{"compound": "Ag7 Ni3", "space_group": "C2/m, No. 12", "method": "DFT (PBEsol)", "formation energy per atom [eV per atom]": 0.1}
{"compound": "As1 Ba1 K1", "space_group": "F-43m, No. 216", "method": "RPA@r2SCAN", "formation energy per atom [eV per atom]": -0.9}
{"compound": "Au1 Na1 S1", "space_group": "P63/mmc, No. 194", "method": "DFT (PBEsol)", "formation energy per atom [eV per atom]": -0.5}
{"compound": "Hf1 O2 Ti1 Zr2", "space_group": "P1, No. 1", "method": "MACE-MPA-0 (machine-learned potential)", "formation energy per atom [eV per atom]": -1.8}